{"compound": "orthorhombic Zr₂WO₄(PO₄)₂", "space_group": "Pbcn", "method": "DFT-HSE06", "computed direct gap Eg^dir [eV]": 5.30, "computed fundamental gap including spin–orbit effects [eV]": 5.28}
{"compound": "Sr2BN2F", "space_group": "Pnma", "method": "DFT-HSE06", "computed direct gap Eg^dir [eV]": 3.64}
{"compound": "orthorhombic NaBeN", "space_group": "Cmce", "method": "DFT-HSE06", "computed direct gap Eg^dir [eV]": 2.46}
{"compound": "monoclinic Si₂Te₂SeS", "space_group": "C2", "method": "DFT-HSE06", "computed direct gap Eg^dir [eV]": 2.35, "computed fundamental gap including spin–orbit effects [eV]": 1.91}
{"compound": "BeSi5As2", "space_group": "P-4m2", "method": "DFT-HSE06", "computed direct gap Eg^dir [eV]": 1.29, "computed fundamental gap including spin–orbit effects [eV]": 1.14}
{"compound": "tetragonal Au₂SiO₃", "space_group": "P4₁", "method": "DFT-HSE06", "computed direct gap Eg^dir [eV]": 2.90, "computed fundamental gap including spin–orbit effects [eV]": 2.80, "theoretical density [g cm⁻³]": 6.45}
{"compound": "TlCaReO5", "space_group": "Cmcm", "method": "DFT-HSE06", "computed direct gap Eg^dir [eV]": 3.18}
{"compound": "orthorhombic SbAsO₄", "space_group": "Pnma", "method": "DFT-r2SCAN", "computed direct gap Eg^dir [eV]": 3.97, "computed fundamental gap including spin–orbit effects [eV]": 3.79}
{"compound": "monoclinic NaBi₃Se₅", "space_group": "C2/m", "method": "DFT-HSE06", "computed direct gap Eg^dir [eV]": 1.35}
{"compound": "Cu2V2Mo7S18", "space_group": "C2/m", "method": "DFT-HSE06", "computed direct gap Eg^dir [eV]": 1.23}
{"compound": "orthorhombic Rb₄NaCuO₃", "space_group": "Immm", "method": "DFT-HSE06", "computed direct gap Eg^dir [eV]": 2.55, "computed fundamental gap including spin–orbit effects [eV]": 2.46}
{"compound": "monoclinic CsLa₂AgSe₄", "space_group": "C2/m", "method": "DFT-HSE06", "computed direct gap Eg^dir [eV]": 0.90, "computed fundamental gap including spin–orbit effects [eV]": 0.57}
{"compound": "BiSc3(BO3)4", "space_group": "R3", "method": "DFT-HSE06", "computed direct gap Eg^dir [eV]": 5.44, "computed fundamental gap including spin–orbit effects [eV]": 4.36}
{"compound": "tetragonal Na₃Sr₂LuW₄Re₂O₂₄", "space_group": "I4̄", "method": "DFT-HSE06", "computed direct gap Eg^dir [eV]": 4.43, "theoretical density [g cm⁻³]": 6.39, "E_hull (compound itself excluded from the hull) [meV per atom]": 30}
{"compound": "tetragonal BaSr₂Cu₂Sc₂O₅Te₂", "space_group": "I4/mmm", "method": "DFT-HSE06", "computed direct gap Eg^dir [eV]": 2.75, "computed fundamental gap including spin–orbit effects [eV]": 2.53}
{"compound": "rhombohedral Ca₂Cd₂As₂Se", "space_group": "R3̄m", "method": "DFT-HSE06", "computed direct gap Eg^dir [eV]": 1.69}